Simulation summary

r²SCAN predicts that Co₂ZrSi₂ (I4/mmm) (+1.5% strain applied along the [001] axis) has a computed bandgap of 0.0 eV. PBE gives Cd₅SSe₄ (R3̄m) a computed bandgap of 0.0 eV. PBE0 gives HfSnS₄ (P3m1) (-2% biaxial strain parallel to (0001)) a computed bandgap of 2.5 eV. revTPSS predicts that PbSnTi₂O₆ (P4/mmm) (constrained to the PbSnZr₂O₆ lattice) has a computed bandgap of 1.5 eV. PBE gives CuMgAlAs2 (Pmmm) a computed bandgap of 0.0 eV. PBE predicts that FePtCo6 (P4/mmm) has a computed bandgap of 0.0 eV. PBE+D2 predicts that In₂PI (P6̄m2) (pressure: 2 GPa) has a computed bandgap of 0.2 eV. MS2 gives Ge7C5 (R3) a computed bandgap of 0.7 eV. PBE predicts that magnesium sulfide (MgS) (P6₃mc) (uniaxial strain ∥ [11̄00]: -1.5%, transverse dimensions constant) has a computed bandgap of 3.4 eV. PBE predicts that Li₂TaNbO₆ (R3) has a computed bandgap of 3.5 eV. PBE gives Na₅LiS₆ (Amm2) (+0.8% biaxial strain parallel to (010)) a computed bandgap of 0.7 eV. HSE06 gives TiWS3Se (P3m1) a computed bandgap of 0.0 eV. r²SCAN predicts that Ni2InBi (Pmn21) (+2.4% uniaxial strain along [010]) has a computed bandgap of 0.0 eV. LDA predicts that Mo₃ReS₄Se₄ (Pm) (-2.4% biaxial strain parallel to (001)) has a computed bandgap of 0.0 eV. HSE06@PBE gives a free-standing 2D crystal of stannous sulfate (SnSO₄) a computed bandgap of 5.5 eV. PBEsol0 predicts that Sn₂GeSi (R3m) (pressure: 1 GPa) has a computed bandgap of 1.1 eV.